Calculated properties

| crystal | symmetry | theory | result |
|---|---|---|---|
| Au3Ge4 | C2/m | r²SCAN | bulk modulus 92 GPa |
| MnPO4 | C2/c | r2SCAN+U | mean Bader basin volume (Mn) 8.3 Å³; mean Bader basin volume (P) 2.8 Å³; mean Bader basin volume (O) 14.3 Å³ |